Compound, Theory, Remark, log₁₀ of the forward rate constant kf (s⁻¹) at 200 °C, log₁₀ of the forward rate constant kf (s⁻¹) at 300 °C, log₁₀ of the forward rate constant kf (s⁻¹) at 400 °C, "log10 of the reverse rate constant in s⁻¹ at 300 °C, per site at unit coverages", log10 of the reactive sticking coefficient at 300 °C
splitting of Al(CH2CHCH2)(C2H5)2* into Al(C2H5)2* and CH2CHCH2* on the NiAl(100) surface with aluminum as the outermost layer, harmonic transition-state theory on optB88-vdW//rev-vdW-DF2, the same calculation in rev-vdW-DF2 missed its lab check on barriers, 11.2, 11.5, 11.7, 5.5, 0.0